Computed values

r²SCAN+rVV10 run on α-SiO2(10-10) quartz with 7.6 vicinal Si–OH per nm², reaction O-H* + InMe3 → O-InMe2* + CH4 (first ligand exchange), 1.31 nm² surface cell finished: zero-point vibrational energy (ZPVE) correction to the barrier height, measured from the adsorbed state = -0.10 eV, zero-point vibrational contribution to the energy of the activated complex, relative to the separated reactants = -0.05 eV, zero-point energy correction to the adsorption energy before reaction = 0.05 eV, change in zero-point energy from the separated reactants to the separated products = 0.03 eV